Simulation summary

formula & system & method & remark & spacing between cation layers 1 and 2 (counted from the surface, mean of both faces) [Å] & spacing between cation layers 2 and 3 (counted from the surface, mean of both faces) [Å] & spacing between cation layers 3 and 4 (counted from the surface, mean of both faces) [Å] \\
\hline
freestanding (010)-oriented HfO2 thin film 6 cation layers thick, cut from the ferroelectric orthorhombic Pca2_1 phase & bulk P along [001], 1 surface oxygen per face per 26 Å² cell replaced, each by 2 fluorine atoms & r2SCAN+rVV10 & not checked against measurements & 2.314 & 2.690 & 2.317 \\